According to HSE06-D3(BJ)//r2SCAN+rVV10 with a CCSD(T) cluster correction, the reaction O-SiH2Me* + H2O → O-SiHMe(OH)* + H2 (co-reactant's ligand exchange; following O-H* + SiH3Me → O-SiH2Me* + H2; the grafted Si is bonded to one O of the surface) on amorphous SiO2 with 4.1 OH per nm² (1.45 nm² cell) (remark: r2SCAN+rVV10 missed its lab check on barriers; one patch of a glass that a learned potential made) has a barrier height ΔE‡ referenced to the adsorbed reactant state of 1.51 eV, a transition-state energy relative to the separated reactants of 0.92 eV and a reverse barrier height measured from the adsorbed product state of 2.17 eV.